transition-state theory on optB88-vdW//r2SCAN+rVV10 (no better than guessing on published processes) predicts that the initial uptake of bis(ethylcyclopentadienyl)ruthenium after the inhibitor N,N-dimethylaniline (100 Pa; a full layer wherever it stays) on bare Ru(0001) versus methylated amorphous SiO2 (a model of SiOCH), with 2.8 Si-CH3 and 1.4 OH per nm² (precursor at 10 Pa) (remark: r2SCAN+rVV10 missed its lab check on sticking probabilities; first steps on ideal surfaces, not a film's selectivity; one patch of a glass that a learned potential made; the limits are for a further step that takes 1 s or no time; the slab may have a lower form; this approach missed its lab check on selectivity; uptake on Ru(0001) is rough; uptake on SiOCH may be too high) has a lower limit of log10 of the uptake rate on Ru(0001) over that on SiOCH (150 °C) of 2.2 and a upper limit of log10 of the uptake rate on Ru(0001) over that on SiOCH (150 °C) of 5.9.